DFT results

PBEsol run on perovskite CaTiO3 with 1 Mg and 2 Nb both substituting for Ti per 8 formula units, 0 K clamped monodomain response, lowest-energy atomic arrangement found, zero-stress geometry in P1, axes apc ≤ bpc ≤ cpc (remark: the same calculation in r2SCAN+rVV10 missed its lab check; the cell is polar, so this may be a frozen ferroelectric's response; r2SCAN+rVV10 overestimates undoped CaTiO3's permittivity) finished: permittivity between fields of ±1 MV/cm (along b) = 150, polarization induced by 1 MV/cm (along b, in the stiffer sense) = 11.32 μC/cm², energy density stored at 1 MV/cm (along b, in the stiffer sense) = 4.46 J/cm³, polarization induced by 1 MV/cm (along b, in the softer sense) = 15.04 μC/cm², energy density stored at 1 MV/cm (along b, in the softer sense) = 4.35 J/cm³
r²SCAN+rVV10 with PBEsol's Born charges and ε∞ run on (Nd, Al) co-substituted perovskite CaTiO3 (4 Nd on Ca sites and 4 Al on Ti sites per 8 formula units), constant-strain, single-domain values at 0 K for one stress-free quasirandom P1 structure, pseudocubic axes ordered a ≤ b ≤ c (remark: this method missed its lab check; the perovskite cell's tilts and polarity may come from its cation order; the cell is polar, so this may be a frozen ferroelectric's response; r2SCAN+rVV10 overestimates undoped CaTiO3's permittivity) finished: permittivity between fields of ±1 MV/cm (along a) = 40.4, polarization induced by 1 MV/cm (along a, in the stiffer sense) = 3.47 μC/cm², energy density stored at 1 MV/cm (along a, in the stiffer sense) = 1.71 J/cm³, polarization induced by 1 MV/cm (along a, in the softer sense) = 3.50 μC/cm², energy density stored at 1 MV/cm (along a, in the softer sense) = 1.73 J/cm³
r²SCAN+rVV10 with PBEsol's Born charges and ε∞ run on perovskite BaZrO3 with 1 Mg for Zr and 1 O vacancy in 8 formula units, lowest arrangement found, stress-free, space group P4mm, pseudocubic axes a ≤ b ≤ c, single domain at 0 K and fixed strain (remark: not checked against measurements; functionals disagree on whether it's polar; its symmetry isn't settled) finished: permittivity between fields of ±1 MV/cm (along c) = 42.9, polarization induced by 1 MV/cm (along c, in the stiffer sense) = 3.70 μC/cm², energy density stored at 1 MV/cm (along c, in the stiffer sense) = 1.85 J/cm³, polarization induced by 1 MV/cm (along c, in the softer sense) = 3.72 μC/cm², energy density stored at 1 MV/cm (along c, in the softer sense) = 1.85 J/cm³
PBEsol run on anatase TiO2 co-doped with 1 Zn on Ti and 2 F on O sites per 16 formula units, lowest-energy configuration in the search, zero-stress geometry, symmetry P-4m2, a ≤ b along the parent anatase axes, single-domain crystal at constant strain, 0 K (remark: the same calculation in r2SCAN+rVV10 missed its lab check) finished: permittivity between fields of ±1 MV/cm (along b) = 58.1, polarization induced by 1 MV/cm (along b) = 5.05 μC/cm², energy density stored at 1 MV/cm (along b) = 2.51 J/cm³
LDA run on TiO2 in the rutile structure with In on 2 of the Ti sites and H on 2 of the interstitial sites in 8 formula units, lowest arrangement found, stress-free, space group Pm, the ideal rutile cell's axes a ≤ b, single domain at 0 K and fixed strain (remark: the same calculation in r2SCAN+rVV10 missed its lab check; undoped rutile TiO2 comes out much too soft) finished: permittivity between fields of ±1 MV/cm (along b) = 71.7, polarization induced by 1 MV/cm (along b, in the stiffer sense) = 5.59 μC/cm², energy density stored at 1 MV/cm (along b, in the stiffer sense) = 2.68 J/cm³, polarization induced by 1 MV/cm (along b, in the softer sense) = 6.94 μC/cm², energy density stored at 1 MV/cm (along b, in the softer sense) = 3.54 J/cm³
LDA run on rutile-type TiO2–ZrO2 superlattice with (101) interfaces, 3 cation layers alternating with 1, unstressed P21/c phase, parent rutile axes, single-domain state at 0 K, strain held fixed (remark: the same calculation in r2SCAN+rVV10 missed its lab check; the rutile cell can't hold a distortion that may lower it; undoped rutile TiO2 comes out much too soft) finished: permittivity between fields of ±1 MV/cm (normal to the layers) = 131, polarization induced by 1 MV/cm (normal to the layers) = 11.53 μC/cm², energy density stored at 1 MV/cm (normal to the layers) = 5.73 J/cm³
PBEsol run on perovskite-type SrTiO3/CaTiO3 superlattice with (110) interfaces, 1 and 3 cation planes in turn, stress-free, space group Pcc2, pseudocubic axes a ≤ b, single domain at 0 K and fixed strain (remark: the same calculation in r2SCAN+rVV10 missed its lab check; the cell is polar, so this may be a frozen ferroelectric's response; omits the quantum motion that keeps real SrTiO3 non-polar) finished: permittivity between fields of ±1 MV/cm (normal to the layers) = 153, polarization induced by 1 MV/cm (normal to the layers) = 13.46 μC/cm², energy density stored at 1 MV/cm (normal to the layers) = 6.13 J/cm³
LDA run on (Nb, N) co-substituted perovskite BaTiO3 (1 Nb on Ti sites and 1 N on O sites per 8 formula units), lowest-energy configuration found, relaxed at zero stress, space group Cm, pseudocubic axes a ≤ b ≤ c, single domain, clamped, 0 K (remark: the same calculation in r2SCAN+rVV10 missed its lab check; seems to include a switch that may be irreversible; the cell is polar, so this may be a frozen ferroelectric's response) finished: permittivity between fields of ±1 MV/cm (along b) = 221, polarization induced by 1 MV/cm (along b, in the stiffer sense) = 5.91 μC/cm², energy density stored at 1 MV/cm (along b, in the stiffer sense) = 2.74 J/cm³, polarization induced by 1 MV/cm (along b, in the softer sense) = 32.96 μC/cm², energy density stored at 1 MV/cm (along b, in the softer sense) = 4.09 J/cm³
LDA run on perovskite-type BaTiO3/BaSnO3 superlattice with (001) interfaces, 1 and 1 cation planes in turn, stress-free, space group Amm2, pseudocubic axes a ≤ b, single domain at 0 K and fixed strain (remark: the same calculation in r2SCAN+rVV10 missed its lab check) finished: permittivity between fields of ±1 MV/cm (normal to the layers) = 27.8, polarization induced by 1 MV/cm (normal to the layers) = 2.37 μC/cm², energy density stored at 1 MV/cm (normal to the layers) = 1.19 J/cm³
r²SCAN+rVV10 with PBEsol's Born charges and ε∞ run on (La + W)-doped rutile TiO2 (16-f.u. cell, Ti sites substituted with 2 La and 1 W), most stable of the configurations considered, sp. gr. P1, a ≤ b (ideal rutile axes), single domain at 0 K, cell fixed at its stress-free shape and volume (remark: this method missed its lab check; the rutile cell is partly reconstructed; the rutile cell can't hold a distortion that may lower it; the cell is polar, so this may be a frozen ferroelectric's response; undoped rutile TiO2 comes out much too soft) finished: permittivity between fields of ±1 MV/cm (along a) = 57.2, polarization induced by 1 MV/cm (along a) = 4.97 μC/cm², energy density stored at 1 MV/cm (along a) = 2.48 J/cm³
PBEsol run on rutile TiO2 with 4 Ti replaced by P, plus 1 Ti vacancy, per 12 formula units, most stable of the configurations considered, sp. gr. C2, a ≤ b (ideal rutile axes), single domain at 0 K, cell fixed at its stress-free shape and volume (remark: the same calculation in r2SCAN+rVV10 missed its lab check; the rutile cell is partly reconstructed; undoped rutile TiO2 comes out much too soft) finished: permittivity between fields of ±1 MV/cm (along c) = 23.2, polarization induced by 1 MV/cm (along c) = 1.97 μC/cm², energy density stored at 1 MV/cm (along c) = 0.98 J/cm³
r²SCAN+rVV10 with PBEsol's Born charges and ε∞ run on perovskite BaTiO3 with 1 La and 1 K for Ba per 8 formula units, lowest-energy configuration found, relaxed at zero stress, space group Cm, pseudocubic axes a ≤ b ≤ c, single domain, clamped, 0 K (remark: this method missed its lab check; seems to include a switch that may be irreversible; the cell is polar, so this may be a frozen ferroelectric's response) finished: permittivity between fields of ±1 MV/cm (along b) = 280, polarization induced by 1 MV/cm (along b, in the stiffer sense) = 5.50 μC/cm², energy density stored at 1 MV/cm (along b, in the stiffer sense) = 2.57 J/cm³, polarization induced by 1 MV/cm (along b, in the softer sense) = 43.87 μC/cm², energy density stored at 1 MV/cm (along b, in the softer sense) = 4.94 J/cm³